DFT results

We ran r2SCAN+rVV10 on a surface Si atom (bonded to 4 O, and to C of the adsorbate; 1.0 Å below the adsorbate-free surface's top heavy atom) beside intact adsorbed AlMe3 on dried amorphous SiO2, with strained, exposed Si and 1.4 free OH per nm² (coverage 0.69 per nm²) (remark: one small patch, and a learned potential made the glass; the surface is metastable, as it has a lower form; partly dissociated, with a bond stretched by over 18%; at best metastable, as a reacted form is lower) and found that its shortest Si–O bond length is 1.68 Å, its distance from Si to its farthest bonded O neighbor is 1.87 Å and its Si(surface)-C(adsorbate) bond distance is 1.91 Å.